Compound; Symmetry; Functional; Result
RhP3O9; Cc; r2SCAN; "calculated hydrostatic deformation potential of the lowest direct gap (dE/d ln V) -3.20 eV; bulk modulus 71.5 GPa"
Zn2PtNi; Fm-3m; r2SCAN; "plasma frequency 6.61 eV; root mean square (RMS) electron velocity on the Fermi surface 7.67 ×10⁵ m/s; ρ·λ 9.96 ×10⁻¹⁶ Ω m²; spin polarization of the current 34 %"